Simulation summary

Q: What does PET-OMAD-S (machine-learned potential) give for Cu2HgSiS2Se2 (space group Fmm2)?
A: The shear modulus (VRH average) is 24.11 GPa, the Young's modulus E in the Hill approximation is 65.07 GPa, the Poisson's ratio from the Hill-averaged bulk and shear moduli is 0.349, the aggregate compressional wave velocity VP is 4.201 km s⁻¹, the transverse acoustic velocity vT in polycrystalline form is 2.021 km s⁻¹ and the Debye temperature from elastic constants is 247.9 K.

Task: estimate the SevenNet-0 (machine-learned potential) result for CoPtW₂P₄ (space group P3̄m1, no. 164) (remark: doubtful: it relaxed to a cell whose proportions differ from the given one's by over 8%).
Answer: shear modulus (VRH average) 27.30 GPa, Young's modulus E in the Hill approximation 77.91 GPa, stiffness matrix element C11 183.7 GPa, stiffness matrix element C12 164.8 GPa, stiffness matrix element C13 159.1 GPa and stiffness matrix element C33 319.3 GPa

Task: estimate the MACE-MPA-0 (machine-learned potential) result for MoAu3 (space group R-3m).
Answer: shear modulus (VRH average) 23.33 GPa, Young's modulus E in the Hill approximation 66.54 GPa, stiffness matrix element C11 197.9 GPa, stiffness matrix element C12 160.6 GPa, stiffness matrix element C13 109.4 GPa and stiffness matrix element C33 199.8 GPa

Q: What does LDA give for NaCaP (space group F4̄3m, no. 216)?
A: The shear modulus (VRH average) is 25.54 GPa, the Young's modulus E in the Hill approximation is 64.00 GPa, the stiffness matrix element C11 is 83.35 GPa, the stiffness matrix element C12 is 23.05 GPa and the stiffness matrix element C44 is 22.86 GPa.

Q: What does HSE06 give for MgTlO₆Cl (space group P312, no. 149)?
A: The shear modulus (VRH average) is 40.56 GPa, the Young's modulus E in the Hill approximation is 110.9 GPa, the stiffness matrix element C11 is 263.3 GPa, the stiffness matrix element C12 is 123.5 GPa, the stiffness matrix element C13 is 70.20 GPa and the stiffness matrix element C33 is 213.4 GPa.

Q: What does PBEsol give for Cd₅MgS₄Se₂ (space group P3̄m1, no. 164)?
A: The shear modulus (VRH average) is 36.55 GPa, the Young's modulus E in the Hill approximation is 94.90 GPa, the stiffness matrix element C11 is 125.1 GPa, the stiffness matrix element C12 is 53.31 GPa, the stiffness matrix element C13 is 56.15 GPa and the stiffness matrix element C33 is 123.7 GPa.

Q: What does PET-OMat-S (machine-learned potential) give for Ti3Al2 (space group R-3m)?
A: The shear modulus (VRH average) is 44.02 GPa, the Young's modulus E in the Hill approximation is 116.7 GPa, the stiffness matrix element C11 is 200.5 GPa, the stiffness matrix element C12 is 85.26 GPa, the stiffness matrix element C13 is 55.36 GPa and the stiffness matrix element C33 is 210.7 GPa.

Task: estimate the PBEsol result for MgCdZn₂O₄ (space group I4̄m2, no. 119).
Answer: shear modulus (VRH average) 68.77 GPa, Young's modulus E in the Hill approximation 181.3 GPa, stiffness matrix element C11 233.9 GPa, stiffness matrix element C12 117.2 GPa and stiffness matrix element C13 132.6 GPa

Q: What does PET-OMat-S (machine-learned potential) give for Li₂YScSe₄ (space group P2/m, no. 10)?
A: The shear modulus (VRH average) is 26.02 GPa, the Young's modulus E in the Hill approximation is 64.93 GPa, the Poisson's ratio from the Hill-averaged bulk and shear moduli is 0.247, the aggregate compressional wave velocity VP is 4.216 km s⁻¹, the transverse acoustic velocity vT in polycrystalline form is 2.442 km s⁻¹ and the Debye temperature from elastic constants is 287.8 K.

Task: estimate the PET-OMAD-S (machine-learned potential) result for Hf₂Sn₂SeS (space group P4mm, no. 99).
Answer: shear modulus (VRH average) 48.92 GPa, Young's modulus E in the Hill approximation 128.3 GPa, stiffness matrix element C11 177.8 GPa, stiffness matrix element C12 102.4 GPa, stiffness matrix element C13 58.01 GPa and stiffness matrix element C33 226.3 GPa

Q: What does MACE-MPA-0 (machine-learned potential) give for AuNiSn (space group P4/nmm)?
A: The shear modulus (VRH average) is 15.86 GPa, the Young's modulus E in the Hill approximation is 45.09 GPa, the stiffness matrix element C11 is 118.2 GPa, the stiffness matrix element C12 is 69.94 GPa, the stiffness matrix element C13 is 83.12 GPa and the stiffness matrix element C33 is 175.8 GPa.

Task: estimate the SevenNet-0 (machine-learned potential) result for Zr₃TaN (space group Pm3̄m, no. 221).
Answer: shear modulus (VRH average) 50.89 GPa, Young's modulus E in the Hill approximation 136.9 GPa, stiffness matrix element C11 238.7 GPa, stiffness matrix element C12 101.1 GPa, stiffness matrix element C44 41.53 GPa and Poisson's ratio from the Hill-averaged bulk and shear moduli 0.345